First-principles data

LaSCl in P4/nmm was studied in HSE06, where its calculated bandgap energy equals 1.88 eV.
Mg₂PbSnSe₂Te₂ in P3m1 (1:1 superlattice) was studied in AM05, where its calculated bandgap energy equals 1.03 eV.
Within rSCAN, the lanthanum yttrium aluminum oxide LaYAl₂O₆ in P4/mmm (1:1 superlattice) is found to have a calculated bandgap energy of 3.69 eV.
Within r2SCAN, the lanthanum yttrium tantalum oxide LaYTa₂O₈ in P2/c (2:2 superlattice) is found to have a calculated bandgap energy of 4.43 eV.
Within WC, intermetallic Ti₆NiPt in F4₁32 (2:2 superlattice) is found to have a calculated bandgap energy of 0.00 eV.
Within MS2, the rubidium silver carbide RbAgC₂ in P4₂/mmc is found to have a calculated bandgap energy of 2.78 eV.
Within HSE06+D3(BJ), ordered HfS₀.₅Se₁.₂₅Te₀.₂₅ in P3m1 is found to have a calculated bandgap energy of 0.00 eV.
Within r2SCAN, L12 AgPt₃ in Pm3̄m is found to have a calculated bandgap energy of 0.00 eV.
AlAgCl₃I in P1 was studied in DD-RSH-CAM, where its calculated bandgap energy equals 6.17 eV.
Within HSEsol, Ba₄GeP in P4/mmm is found to have a calculated bandgap energy of 0.00 eV.
Within HSE06, the chromium germanide Cr₃Ge in P6₃/mmc is found to have a calculated bandgap energy of 0.00 eV. In experiments on Cr3Ge (A15, Pm-3n), the band gap is 0 eV (a metal, no gap).
Within HSE06, ordered NbAs₀.₅P₀.₅ in Cm is found to have a calculated bandgap energy of 0.00 eV.